DFT-PBE gives the (100) face of ZrTiN$_2$ (Pmmn) (d$_{slab}$ = 4.6 Å) a calculated bandgap of 0.00 eV.

DFT-HSE06 gives Rb₂ScInF₆ (Fm-3m) a calculated bandgap of 4.88 eV.

B3LYP predicts that Sr2HfZrO6 (P4/mcc) has a calculated bandgap of 5.77 eV.

HSEsol predicts that GeSc2Se2Te2 (Imm2) has a calculated bandgap of 0.90 eV.

DFT-r2SCAN predicts that the (010) face of AlBN$_2$ (Pmc2$_1$) (d$_{slab}$ = 10.1 Å) has a calculated bandgap of 2.56 eV.

DFT-PBEsol predicts that In2Ga2Sb3P (Fmm2) has a calculated bandgap of 0.00 eV.

DFT-HSE06 predicts that SnGeSb$_4$Se$_4$Te$_4$ (Cm) (remark: doubtful: the gap is so narrow that the bands may be crossed or inverted) has a calculated bandgap of 0.07 eV.

rVV10 gives a sheet of H4FeMnO4 (P2/m) (1 layer) (remark: not the ground state) a calculated bandgap of 0.00 eV.